First-principles data

- aminated monoclinic HfO2(001), with 3.8 bridging NH2 and 3.8 bridging OH per nm², band of the antisymmetric Hf-O stretch of OH bonded to two Hf (mixed with the skeletal bend at Hf bonded to N and six O; 4 modes per cell), cell area 1.1 nm²: GGA-PBEsol mean length of the stretching bonds 2.147 Å
- non-crystalline InGaZnO4, O atom (bonded to 1 In, 1 Ga and 1 Zn; 3.56 Å from the defect) at an O vacancy (charge 0; the missing O was bonded to 1 In and 3 Zn; nearest metals Zn at 1.6 Å, In at 1.7 Å, Zn at 1.8 Å, Zn at 2.8 Å and Zn at 3.3 Å): r²SCAN (remark: not checked against measurements; a learned potential made the glass; includes a lasting rearrangement of the glass; with the core hole its sign may differ) initial-state O 1s binding-energy shift (relative to its element's mean in the defect-free film) -0.12 eV, initial-state O 1s binding-energy shift (relative to the same atom without the defect) -0.19 eV